Simulation summary

amorphous SiO$_2$ film surface carrying 4.1 fluorine atoms per nm², etch step (*O)2SiF2 + CF3(g) → (*O)SiF2• + *OCF3 (CF3• breaking the Si-O back bond, from the O side; once the site has reacted with 1 HF), initial bond lengths at one Si site: Si–F 1.56 and 1.57 Å, Si–O 1.60 and 1.60 Å, cell area 1.45 nm² by HSE06-D3(BJ)//r2SCAN+rVV10 (remark: this method missed its lab check on barriers; one patch of a glass that a learned potential made; one site of one small amorphous model; semilocal DFT tends to lower or remove radicals' barriers; the surface is metastable, as it has a lower form) => activation energy from the adsorbed state 3.78 eV, reverse activation energy 2.44 eV, maximum energy climb along the reaction path, from any state to a later one 3.78 eV
Si$_{0.5}$Ge$_{0.5}$(100)-(2×1) surface, each dimer atom capped by one F, etch step F2(g) → F (on a further Ge) + F (on its neighbour Ge and a further Ge), with the surface's Ge-Ge parted (the first reaction of F2 near the Si-Ge back bond of (*Ge)2SiF2; once the site has reacted with 1 F2), near the site: one Ge atom starts bonded to Si at 2.37, Ge at 2.43, Ge at 2.44, Ge at 2.44 Å, 1.22 nm² cell by HSE06-D3(BJ)//r2SCAN+rVV10 (remark: r2SCAN+rVV10 missed its lab check on barriers; another bond may react more easily; one random arrangement of the alloy) => activation energy from the adsorbed state 0.08 eV, saddle-point energy relative to the separated reactants 0.04 eV, reverse activation energy 4.32 eV, maximum energy climb along the reaction path, from any state to a later one 0.08 eV
Ge(100)(2×1) with two H atoms per dimer (one on each Ge), etch step (*Ge)2(*GeH)Ge(OH) + H2O(g) + NH3(g) → (*Ge)2Ge(OH)2 + *GeH2 + NH3(g) (H2O breaking the Ge-Ge dimer bond, with NH3 as the proton's relay), 1.28 nm² slab model by HSE06-D3(BJ)//r2SCAN+rVV10 (remark: r2SCAN+rVV10 missed its lab check on barriers; a higher saddle may lie on the way; other bonds change too; the saddle covers only part of the step) => activation energy from the adsorbed state 1.04 eV, saddle-point energy relative to the separated-reactant asymptote 0.08 eV, E$_a$,rev (from adsorbed products) 0.73 eV
Si(100)-(2×1) passivated with one H per dimer atom (two per dimer), etch step F2(g) → 2 F (together on a further Si), with the surface's Si-Si and Si-H parted, and Si-H formed (the first reaction of F2 near the Si-Si dimer bond of (*Si)2(*SiH)SiF), A = 1.18 nm² per surface cell by rev-vdW-DF2//r2SCAN+rVV10 (remark: r2SCAN+rVV10 missed its lab check on barriers; another bond may react more easily; the saddle may be that of another motion) => activation energy from the adsorbed state 0.00 eV, saddle-point energy relative to the separated reactants -0.12 eV, maximum energy climb along the reaction path, from any state to a later one 0.00 eV
β-Si$_3$N$_4$(0001) slab with 6.0 NH$_2$ and 6.0 NH surface sites per nm², reaction B-N-H* + BCl3 → B-N-BCl2* + HCl (next cycle's ligand exchange; following N-H* + BCl3 → N-BCl2* + HCl and then N-BCl2* + NH3 → N-BCl(NH2)* + HCl and then N-BCl(NH2)* + NH3 → N-B(NH2)2* + HCl; the grafted B is bonded to one NH of the surface), lateral cell size 1.50 nm² by r2SCAN+rVV10 (remark: this method missed its lab check on barriers) => activation energy from the adsorbed state 0.31 eV, saddle-point energy relative to the reactant asymptote -1.26 eV, activation barrier for the reverse reaction, starting from the adsorbed products 0.26 eV, overall kinetic barrier (largest E$_{later}$ − E$_{earlier}$ over all pairs of states, counting desorption) 0.90 eV